Computed values

nitrided SiO2 on the 4H-SiC{0001} faces, C atom (bonded to 1 O at 1.43 Å and 3 Si at 1.88 to 1.95 Å; bonded to the added O; 0.7 Å into the 4H-SiC from the interface at the C face (000-1) of 4H-SiC) at interstitial O (charge -2; 0.6 Å into the amorphous SiO2 from the interface at the C face (000-1) of 4H-SiC) in a stack by HSE06 ΔSCF (remark: atoms' shifts narrowly missed their lab check; one small model of the interface; a lower structure may be missing) => C 1s BE shift (reference: mean peak position inside defect-free 4H-SiC) 0.55 eV
alpha-cristobalite SiO2 (101) surface, single silanol coverage 4.9 /nm², reaction O-SiMe3* + NH2 → O-SiMe2(CH2)* + NH3 (hydrogen abstraction by a radical; following O-H* + SiMe3(NMe2) → O-SiMe3* + HNMe2; the grafted Si is bonded to one O of the surface), in-plane supercell area 1.63 nm² by ωB97M-V//r²SCAN+rVV10 (remark: not checked against measurements; depends on whether the radical takes a hydrogen bond) => activation barrier relative to the adsorbed state 0.82 eV, apparent activation energy (TS relative to the separated reactants) 0.40 eV, backward barrier from the adsorbed products 0.87 eV
bixbyite In2O3, N–Si defect pair (N_O–Si_In), charge +1, spin 1/2, on the In site with 6 O at a mean 2.19 Å, about C1 symmetry, nucleus: In with 1 N at 2.12 Å and 4 O at 2.17 to 2.22 Å, 2.12 Å from the atom with the most spin by hybrid DFT (HSE06) (remark: this charge is never the stable one; the isotropic part lacks core polarization) => Fermi contact hyperfine parameter a of ¹¹⁵In -260 MHz, ¹¹⁵In dipolar hyperfine coupling T (A∥ = A_iso + 2T) -3.58 MHz
polar o-phase (Pca21) HfO2 (001) film with 8 layers of metal ions and vacuum on both sides, polar direction [001], H2O taken up on top and bottom (2 each per 26 Å² cell), faces identified by the polarization of the freshly cut slab by LDA on r²SCAN+rVV10 geometries (remark: not checked against measurements; the film left that phase as it relaxed, and what it became depends on the search) => surface excess energy per unit area relative to the parent crystal and gaseous H2O at 0 K, averaged over both sides -0.638 J m-2, E_form from bulk monoclinic P21/c and free molecular H2O at 0 K -81.8 meV per cation
CaF2 (Fm-3m), fluorite-type structure, in shear on (111) along [11-2], other stresses relaxed by DFT (r2SCAN) (remark: past the first instability in r2SCAN) => shear stress (true) at 28% applied shear strain 9.67 GPa
β-Ga2O3 (C2/m), interstitial O next to interstitial O, charge +1, spin 1/2, about C1 symmetry, nucleus: Ga with 6 O at 1.91 to 2.04 Å, 2.02 Å from the atom with the most spin by PBEsol on HSE06 geometries (remark: this charge is never the stable one) => ⁶⁹Ga nuclear quadrupole coupling eQV_zz/h 11.0 MHz, atomic spin population (Voronoi partitioning) 0.001 electrons
amorphous oxide with a metal composition of In:Ga:Zn = 10:1:1, In atom (with a share of the trapped electrons; neighbours O at 2.03, 2.15, 2.16 and 2.29 Å; nearest metal In at 3.01 Å; 1.93 Å from the defect) at an O vacancy (charge 0; the missing O was bonded to 4 In; nearest metals In at 1.9 Å, In at 2.1 Å, In at 2.3 Å, In at 2.3 Å and In at 3.4 Å) by r²SCAN ΔSCF (remark: not checked against measurements; a learned potential made the glass) => In 3d BE shift vs. mean In BE of the defect-free film -0.35 eV
layered hexagonal AlN alloyed with Gd (16.7% of the cation sublattice), flat layers imposed, on a wurtzite-phase (0001) template at -3% epitaxial strain, single quasirandom Al40Gd8N48 supercell by DFT-LDA (remark: not checked against measurements) => energy referenced to the wurtzite film 551.6 meV per formula unit
gas-phase dissociation HfCp2Me → HfCp2 + CH3 by B2GP-PLYP-D3(BJ)//ωB97X-D3(BJ) (remark: not checked against measurements; a ground state's spin is unsure) => dissociation energy at 0 K 3.21 eV
otherwise hydrogen-covered silicon (001)-(2×1) surface, reaction SiH3* + H* → SiH2* + H2(g) (elimination from an adsorbed fragment; the group's H leaves with the other site's H, and its Si atom bonds to that site) at neighbouring atoms of two dimers in one row (Ge-SiH3 and Ge-H), in-plane supercell area 2.36 nm² by HSE06-D3(BJ)//r²SCAN+rVV10 with a ωB97M-V cluster correction (remark: not checked against measurements) => ΔE_rxn (separated products) 1.19 eV, energy change of reaction up to the adsorbed products 1.12 eV, energy of desorption of the gaseous product 0.07 eV
an extra Li atom in organosilicate glass (SiCOH) with one methyl group to each Si, charge +1, mean over cells' lowest sites by DFT (r2SCAN) (remark: this method missed its lab check; the glass is a bond-switching model) => d_min(Li–X), X = any neighbouring atom 1.98 Å
low-density amorphous structure of InGaZnO4 at 5.24 grams per cubic centimetre, O atom (bonded to 2 In, 1 Ga and 1 Zn at 1.93 to 2.39 Å), quenched sample no. 1, free of defects by r²SCAN with semicore states (remark: such values missed their lab check; a learned potential made the glass) => NQCC C_Q for ¹⁷O 2.63 MHz